Simulation summary

1. Au(100) [Fm$\bar{3}$m] on AuSn$_{4}$(010) [Ccce]: r2SCAN+rVV10 work of separation 1.62 J/m², shortest distance across 2.88 Å, contact potential 0.82 eV
2. CsICl$_{2}$(01$\bar{1}$2) [R$\bar{3}$m] on AgScO$_{2}$(0001) [R$\bar{3}$m]: r2SCAN+rVV10 work of separation 0.61 J/m², shortest distance across 2.41 Å, interface dipole 1.53 eV
3. film of Sr(111) on rutile-type RuO$_{2}$(110): r2SCAN+rVV10 spacing 1.04 Å
4. CaZr$_{x}$Ti$_{1-x}$O$_{3}$ (x = 0.5)/KNbO$_{3}$ interface grown on NdScO$_{3}$(001): a dielectric-dependent hybrid + spin-orbit coupling (remark: this method failed a lab check: barrier for electrons) electron barrier from the first layer into the second -1.478 eV
5. PtSb(10$\bar{1}$0) [P6$_{3}$/mmc] on PdS$_{2}$(001) [Pbca]: r2SCAN+rVV10 (remark: this method failed a lab check: work of separation) work of separation 0.48 J/m²
6. film of Pb(001) on rutile-type SnO$_{2}$(100): r2SCAN+rVV10 spacing 2.16 Å
7. TaN(100) [Fm$\bar{3}$m]/HfS$_{2}$(0001) [P$\bar{3}$m1] stack: r2SCAN+rVV10 with HSE06 band edges (remark: this method failed a lab check: a barrier's change between two metals on one substrate) electron barrier 0.21 eV, hole barrier 1.63 eV
8. a-Hf$_{0.8}$La$_{0.2}$O$_{1.38}$N$_{0.35}$/4H-SiC interface: r²SCAN (remark: a learned potential made the glass) insulator density 8.506 g/cm³, insulator's optical permittivity 4.620
9. Fd-3m Ge(110) on I-42d ZnSnAs2(110): r2SCAN+rVV10 (remark: not checked against measurements) valence offset (film less substrate) 0.41 eV, conduction offset (film less substrate) 0.50 eV
10. Al0.5Ga0.5As0.3125P0.6875/GaAs0.75P0.25 on GaAs(001): HSE06 + spin-orbit coupling electron barrier from the first layer into the second 0.099 eV, hole barrier from the first layer into the second -0.418 eV, calculated first layer's gap 1.825 eV, calculated second layer's gap 1.506 eV
11. Hf5Si3 on Ga2AsP(001): r2SCAN with HSE06 band edges (remark: this method failed its lab check) electron barrier 1.08 eV, hole barrier 0.72 eV
12. Nb$_{2}$O$_{5}$(100) [C2/c] on GeF$_{2}$(100) [P2$_{1}$2$_{1}$2$_{1}$]: r2SCAN+rVV10 work of separation 0.44 J/m², shortest distance across 1.92 Å, interface dipole -0.64 eV
13. MgAu(111) [Pm$\bar{3}$m] on MnTe(10$\bar{1}$0) [P6$_{3}$/mmc]: r2SCAN+rVV10 shortest distance across 2.76 Å, interface dipole -0.47 eV
14. CuNbO$_{3}$(110) [C2/m] on a Rb$_{2}$S$_{5}$(001) [P2$_{1}$2$_{1}$2$_{1}$] substrate: r2SCAN+rVV10 with HSE06 band edges valence offset (film less substrate) -0.20 eV, conduction offset (film less substrate) -0.71 eV
15. film of Cd(0001) on Ta-terminated TaN(10$\bar{1}$2) (tungsten carbide type): r2SCAN+rVV10 work of separation 2.57 J/m², work of adhesion (at most twice the metal's surface energy) 0.92 J/m², contact angle 0 degrees, spacing 1.77 Å
16. Ta$_{2}$Co/H-terminated diamond(001) interface: r²SCAN interface energy 3.05 J/m²
17. film of Ag(001) on In$_{2}$O$_{3}$(0001) (corundum type): r2SCAN+rVV10 (remark: this method failed a lab check: a work of adhesion's change between two substrates) work of separation 1.23 J/m², work of adhesion (at most twice the metal's surface energy) 1.23 J/m², contact angle 93 degrees
18. crystalline Mo–a-ZrO$_{2}$ interface: r²SCAN (remark: a learned potential made the glass) work function of the parted electrode 4.639 eV, unrelaxed work of separation 2.387 J/m²
19. WC(10$\bar{1}$0) [P$\bar{6}$m2] on Ta(100) [Im$\bar{3}$m]: r2SCAN+rVV10 work of separation 5.21 J/m², shortest distance across 2.07 Å, contact potential 1.41 eV
20. film of Sb(0001) on HfO$_{2}$(101) (tetragonal zirconia type): r2SCAN+rVV10 (remark: this method failed a lab check: a work of adhesion's change between two substrates) work of separation 0.34 J/m², work of adhesion (at most twice the metal's surface energy) 0.34 J/m², contact angle 82 degrees
21. As in place of Si at the interface of Ti5Si3(10-11) on Si(001), 1.69×10¹⁴ per cm²: r²SCAN (remark: another sort of site lies lower; an idealized interface; this method failed its lab check) shift of the electron barrier (doped less clean) 0.00 eV
22. amorphous Ga1O1.29N0.14 on 4H-SiC: r2SCAN with hybrid band edges (remark: a learned potential made the glass; this method failed a lab check: barrier for electrons) electron barrier -1.031 eV
23. Fm-3m GeTe(110) on I41/amd ZrSiO4(100): r2SCAN+rVV10 with HSE06 band edges valence offset (film less substrate) 4.52 eV, conduction offset (film less substrate) -1.69 eV
24. InS(010) [Pnnm] on a Mg$_{2}$PN$_{3}$(100) [Cmc2$_{1}$] substrate: r2SCAN+rVV10 with HSE06 band edges valence offset (film less substrate) -0.29 eV, conduction offset (film less substrate) -3.55 eV
25. YNi on AlN(000-1): r2SCAN with HSE06 band edges (remark: this method failed its lab check) electron barrier 2.27 eV, hole barrier 3.33 eV
26. In$_{x}$Ga$_{1-x}$As (x = 0.5)/InAs$_{1-x}$P$_{x}$ (x = 0.5) interface grown on InP(001): HSE06 + spin-orbit coupling electron barrier from the first layer into the second 0.057 eV, hole barrier from the first layer into the second 0.125 eV, calculated first layer's gap 0.652 eV, calculated second layer's gap 0.834 eV
27. film of Os(0001) on TiO$_{2}$(001) (anatase type): r2SCAN+rVV10 spacing 2.02 Å
28. Cr on BP(110): r²SCAN interface energy 2.19 J/m²
29. film of Ag(111) on lithiophosphate-type Li$_{3}$PO$_{4}$(110): r2SCAN+rVV10 (remark: this method failed a lab check: a work of adhesion's change between two substrates) work of separation 0.40 J/m², work of adhesion (at most twice the metal's surface energy) 0.40 J/m², contact angle 133 degrees
30. Zr$_{3}$GeO$_{8}$(001) [I$\bar{4}$2m] on Ta(100) [Im$\bar{3}$m]: r2SCAN+rVV10 (remark: this method missed its lab check) electronic permittivity of the film along the normal 4.56
31. H as an interstitial at the interface of SiO2 on Si(111), abrupt model, 1.95×10¹⁴ per cm²: r²SCAN (remark: another sort of site lies lower; energies inside the oxide are probably several eV too high; an idealized interface; this method failed its lab check) energy relative to the main interface site (as an interstitial, in the interior of Si) 0.40 eV, energy relative to the main interface site (as an interstitial, in the interface) 0.00 eV, energy relative to the main interface site (in place of O, in the interface) -0.58 eV, energy relative to the main interface site (as an interstitial, in the interior of SiO2) 1.06 eV
32. GeTe(110) [Fm$\bar{3}$m] on BAs(110) [F$\bar{4}$3m]: r2SCAN+rVV10 work of separation 1.23 J/m², shortest distance across 2.14 Å, interface dipole -0.69 eV